Compound; Case; Method; Remark; Result
Si(OSiH3)(OH)2–OSiH3 + H3O⁺(aq) (Si–O acid hydrolysis, SiO2 cluster model); microsolvated by 2 extra waters, 1 mol/L etchant, associative route; DLPNO-CCSD(T)/CBS//B3LYP-D4 plus ωB97M-V/SMD solvation; "this method missed its lab check; probably too high, as the hydronium must stay beside the bond"; "reactant-complex free energy at 25 °C, referenced to the free reactants 27.4 kJ mol⁻¹; ΔG at 25 °C from the separated reactants to the first transition state (Si–O bond formation with hydrogen transfer) 87.0 kJ mol⁻¹; Gibbs free energy change for forming the intermediate adduct from the separated reactants at 25 °C 75.9 kJ mol⁻¹; G_rel of transition state 2 (H transfer and Si–O bond rupture, 25 °C, zero at the isolated reactants) 87.9 kJ mol⁻¹; ΔG_PC relative to isolated reactants (T = 25 °C) 50.5 kJ mol⁻¹"
Si–Si bond rupture in aqueous medium with F⁻ as the etching species (silicon represented by the cluster Si(SiH3)F2–SiH3); 1 additional explicit water molecule(s), etchant 1 mol/L, associative pathway; ωB97M-V/SMD//B3LYP-D4; "this method missed its lab check; with so few waters the separated reactants lie too high, so the etchant seems too reactive"; "reactant-complex free energy at 25 °C, referenced to the free reactants 27.7 kJ mol⁻¹; G(first intermediate, adduct) − G(separated reactants) at 25 °C -56.0 kJ mol⁻¹; Gibbs free energy change at 25 °C from the separated reactants to the second intermediate, with the bond broken and a new group bonded to the central atom 2.7 kJ mol⁻¹; ΔG_PC relative to isolated reactants (T = 25 °C) -168.5 kJ mol⁻¹"
Si–N scission reaction between F⁻ and a water-solvated silicon nitride cluster (Si(NH2)2(OH)-NHSiH3); microsolvated by 4 extra waters, 1 mol/L etchant, associative route; r²SCAN-D4/SMD//B3LYP-D4; this method missed its lab check; "reactant-complex free energy at 25 °C, referenced to the free reactants 3.2 kJ mol⁻¹; activation free energy from the separated reactants to the first transition state (Si–F bond formation) at 25 °C 40.5 kJ mol⁻¹; G(first intermediate, adduct) − G(separated reactants) at 25 °C 19.5 kJ mol⁻¹; ΔG(separated reactants → TS2) at 25 °C (H transfer) 47.6 kJ mol⁻¹; Gibbs free energy of the second intermediate (adduct) relative to the separated reactants at 25 °C 46.3 kJ mol⁻¹; ΔG_PC relative to isolated reactants (T = 25 °C) -5.8 kJ mol⁻¹"
the aqueous cleavage of the Si-C bond of Si(OH)2-CH2 in the ring Si(OH)2CH2(SiH2CH2)2 (a cluster model of SiC or SiCO) by HF; 3 further explicit waters, etchant at 1 mol/L, associative path; ωB97M-V/SMD//B3LYP-D4; this method missed its lab check; "reactant-complex free energy at 25 °C, referenced to the free reactants 23.4 kJ mol⁻¹; first transition-state Gibbs energy referenced to infinitely separated reactants (silicon–fluorine bond formation and 2 hydrogen transfers, 25 °C) 89.2 kJ mol⁻¹; Gibbs free energy change for forming the intermediate adduct from the separated reactants at 25 °C 77.1 kJ mol⁻¹; second transition-state free energy at 25 °C for silicon–carbon bond cleavage with 2 hydrogen transfers, referenced to infinitely separated reactants 169.9 kJ mol⁻¹; ΔG_PC relative to isolated reactants (T = 25 °C) -82.8 kJ mol⁻¹"
the aqueous cleavage of the Si-Br bond of Si(SiH3)3-Br (a cluster model of silicon after a halogen's etch) by acid hydrolysis with H3O⁺; no further explicit waters, etchant at 1 mol/L, direct path with no adduct; DLPNO-CCSD(T)/CBS//B3LYP-D4 plus ωB97M-V/SMD solvation; "this method missed its lab check; with so few waters the separated reactants lie too high, so the etchant seems too reactive"; "reactant-complex free energy at 25 °C, referenced to the free reactants 31.8 kJ mol⁻¹; Gibbs free energy of the transition state (Si–O formation, Si–Br cleavage and H transfer) relative to the separated reactants at 25 °C 213.5 kJ mol⁻¹; ΔG_PC relative to isolated reactants (T = 25 °C) 79.6 kJ mol⁻¹"
aqueous cleavage of the Ga-O bond of Ga(OH)2(H2O)-OSn(OH)3 (a cluster model of an oxide of In, Ga, Zn or Sn, such as IGZO or ITO) by water; hydrolysis in pure water, 3 additional explicit water molecules; ωB97M-V/SMD//B3LYP-D4; "this method missed its lab check; includes the metal's uptake of water; the metal may hold too few waters; forms with a further bridge, which can be much lower, were left out"; "reactant-complex free energy at 25 °C, referenced to the free reactants -72.4 kJ mol⁻¹; Gibbs free energy of activation for Ga–O bond cleavage at 25 °C relative to the separated reactants -39.0 kJ mol⁻¹; ΔG_PC relative to isolated reactants (T = 25 °C) -54.5 kJ mol⁻¹"
aqueous HF/HCl etching of the B–O bond of B(OH)2-OSi(OH)3 (borosilicate glass cluster model); 3 additional explicit water molecules, 1 M preassociated etchant, associative pathway; ωB97M-V/SMD//B3LYP-D4; this method missed its lab check; reactant-complex free energy at 25 °C, referenced to the free reactants 21.3 kJ mol⁻¹
hydrolysis of the Si–F bond in Si(SiH3)3–F (a cluster model of halogen-etched silicon) in aqueous solution; +2 explicit H2O, pure H2O, associative; r²SCAN-D4/SMD//B3LYP-D4; this method missed its lab check; "reactant-complex free energy at 25 °C, referenced to the free reactants 21.2 kJ mol⁻¹; activation free energy from the separated reactants to the first transition state (Si–O bond formation) at 25 °C 66.8 kJ mol⁻¹; G(first intermediate, adduct) − G(separated reactants) at 25 °C 61.2 kJ mol⁻¹; Gibbs free energy of the second intermediate (adduct) relative to the separated reactants at 25 °C 65.9 kJ mol⁻¹; G_rel of TS3 (breaking Si···F bond, 2 H transfers, zero at separated reactants, 25 °C) 66.9 kJ mol⁻¹; ΔG_PC relative to isolated reactants (T = 25 °C) 22.2 kJ mol⁻¹"
hydrolysis by water of the Si-Si bond of SiH3-SiH3 in aqueous solution (cluster model of silicon); +6 explicit H2O, pure H2O, associative; PBE0-D3(BJ)/SMD//B3LYP-D4; this method missed its lab check; "reactant-complex free energy at 25 °C, referenced to the free reactants 23.0 kJ mol⁻¹; first transition-state Gibbs energy referenced to infinitely separated reactants (silicon–oxygen bond formation and 2 hydrogen transfers, 25 °C) 100.2 kJ mol⁻¹; G(first intermediate, adduct) − G(separated reactants) at 25 °C 95.4 kJ mol⁻¹; Gibbs energy change from the separated reactants to transition state 2 (Si–Si bond scission) at 25 °C 115.3 kJ mol⁻¹; Gibbs free energy change at 25 °C from the separated reactants to the second intermediate, with the bond broken and a new group bonded to the central atom 97.2 kJ mol⁻¹; ΔG(separated reactants → H-transfer TS3) at 25 °C 94.9 kJ mol⁻¹"
aqueous-phase reaction SiF3-Si(SiH3)2GeH3 + H2O (Si–Si cleavage, SiGe cluster model); +3 explicit H2O, pure H2O, associative; ωB97M-V/SMD//B3LYP-D4; this method missed its lab check; "reactant-complex free energy at 25 °C, referenced to the free reactants 23.1 kJ mol⁻¹; ΔG at 25 °C from the separated reactants to the first transition state (Si–O bond formation with hydrogen transfer) 50.9 kJ mol⁻¹; Gibbs free energy change for forming the intermediate adduct from the separated reactants at 25 °C 9.2 kJ mol⁻¹; second transition-state free energy at 25 °C for silicon–silicon bond cleavage with 2 hydrogen transfers, referenced to infinitely separated reactants 72.4 kJ mol⁻¹; ΔG_PC relative to isolated reactants (T = 25 °C) -77.9 kJ mol⁻¹"
the aqueous oxidation of the Ge-Si bond of GeH2(SiH3)-SiH3 (a cluster model of SiGe) by HO2⁻; 4 further explicit waters, etchant at 1 mol/L, multistep oxidation; ωB97M-V/SMD//B3LYP-D4; this method missed its lab check; "reactant-complex free energy at 25 °C, referenced to the free reactants 19.3 kJ mol⁻¹; activation free energy from the separated reactants to the first transition state (Si–O bond formation) at 25 °C 30.9 kJ mol⁻¹; Gibbs energy at 25 °C of intermediate 1 (bond not yet cleaved) with respect to the infinitely separated reactants 20.7 kJ mol⁻¹; ΔG of TS2 vs. separated reactants (Ge–Si cleavage, 25 °C) 44.7 kJ mol⁻¹; ΔG of IM2 relative to isolated reactants at 25 °C (bond broken, vacated site empty) 15.9 kJ mol⁻¹; Gibbs energy of the third transition state relative to the separated reactants (Ge-O forms, O-O breaks and H transfer, 25 °C) 44.9 kJ/mol"
Zr-N bond breaking by aqueous HF etchant on surface-oxidized Zr nitride (surface cluster model ZrF3-NH2); 3 additional explicit waters, etchant concentration 1 mol/L, via initial coordination of the entering group to the metal; PBE0-D3(BJ)/SMD//B3LYP-D4; "this method missed its lab check; includes the metal's uptake of water; the metal may hold too few waters"; "reactant-complex free energy at 25 °C, referenced to the free reactants -130.7 kJ mol⁻¹; ΔG at 25 °C from the separated reactants to the first transition state (Zr–F bond formation with hydrogen transfer) -88.1 kJ mol⁻¹; G_rel of the intermediate after coordination of a new non-water ligand to the metal and before bond cleavage (25 °C, reference: separated reactants) -163.3 kJ mol⁻¹; ΔG of TS2 vs. separated reactants (Zr–N cleavage, 25 °C) -117.4 kJ mol⁻¹; ΔG_PC relative to isolated reactants (T = 25 °C) -168.1 kJ mol⁻¹"